DFT results

Q: What does DFT (r2SCAN) give for Ba3Zr2O7 (space group I4/mmm)?
A: The G is 70 GPa and the Young's modulus is 179 GPa.